Calculations on the point defect B_i^{0} in trigonal Au5Cu3Sn8 in P-3m1, #164 (48-atom cell) with r²SCAN yield a largest shift of a host atom of 1.139 Å.
Calculations on hexagonal EuAgP in P63/mmc, #194 with GGA-PBEsol yield a density of states within about 0.4 eV of the Fermi level of 2.276 states/eV per atom, a spin polarisation near the Fermi level of 97.32 % and a largest spin moment on one atom of 6.825 μB.
Calculations on AcSbOSe2 in P4/nmm with SevenNet-l3i5+D3(BJ) (machine-learned potential) yield a shear modulus (Hill average) of 18.38 GPa, a Young's modulus (Hill average) of 50.53 GPa, an elastic constant C11 of 123.7 GPa, an elastic constant C12 of 66.93 GPa, an elastic constant C13 of 44.70 GPa and an elastic constant C33 of 74.68 GPa.
Calculations on a (110) slab of tetragonal MgZrN2 in I41/amd, #141 (14.1 Å film) with r²SCAN yield an electron affinity of 2.8 eV.
Calculations on the point defect Bi_Sb in cubic Sr3SbBr3 in Pm-3m, #221 (1 in 4) with r²SCAN yield a substitution energy of 0.5 eV.
With r²SCAN+D3(BJ), we obtain for Mg2Ag2BiSb in Imma a formation energy of -0.2 eV per atom.
With r²SCAN+D3(BJ), we obtain for monoclinic Au4Ag7Sb in C2/m, #12 a formation energy of 0.0 eV per atom.
With GGA-PBEsol, we obtain for Pt2AuSn6 in P-31m a lowest optical phonon at the zone centre (negative if imaginary) of 49.26 cm⁻¹.
With r²SCAN, we obtain for P substituting for C in Mo3Al2C in P4132 (1 in 4) a density of states within about 0.4 eV of the Fermi level of 0.636 states/eV per atom.
Calculations on the (010) surface of Sc2CoSiGe in C2/m (7.9 Å film) with PET-OMat-S (machine-learned potential) yield a surface energy of 1.7 J/m².
Calculations on the point defect V_Rh^{0} (site 1 of 2) in tetragonal TaRu2RhAl2 in P4mm, #99 (48-atom cell, from the pure elements) with WC (remark: doubtful: it includes the strain energy of another functional's geometry) yield a formation energy of 2.9 eV.
With GFN1-xTB (tight binding), we obtain for hexagonal Nb3S4 in P63/m, #176 a density of states within about 0.4 eV of the Fermi level of 0.947 states/eV per atom.